Computed values

Crystal	System	Functional	Remark	Transition-state energy relative to the gas-phase reactant [eV]
decomposition of surface-bound MoF6 to surface-bound MoF5 and F on Mo(110) already carrying 10.7 F adatoms per nm²	lateral cell area: 1.12 nm²	optB88-vdW//rev-vdW-DF2	the same calculation in rev-vdW-DF2 missed its lab check on clean surfaces' barriers; the layer has a lower arrangement that the search missed; the layer rearranges into a higher form than its reference, and a lower one may exist; any barrier to entering the layer is left out; DFT didn't follow the whole path	-1.62